Simulation summary

| Compound | Functional | Remark | Result |
|---|---|---|---|
| LiPb(11$\bar{2}$0)/lithium cyanamide (101) stack | r2SCAN+rVV10 | this method failed a lab check: work of separation | work of separation 0.419 J/m² |
| erbium antimonide (100)/arsenic pentoxide (100) stack | r2SCAN+rVV10 | this method failed a lab check: work of separation | work of separation 2.39 J/m² |
| thallium bismuth sulfide (0001)/Rb$_2$HgO$_2$(101) stack, fit 3 | r2SCAN+rVV10 | - | work of separation 0.679 J/m²; shortest distance across 2.72 Å; interface dipole 1.99 eV |
| Fd-3m Si(110) on P4/nmm BiOF(001), fit 2 | r2SCAN+rVV10 | - | work of separation 0.907 J/m²; shortest distance across 1.68 Å; interface dipole 1.55 eV |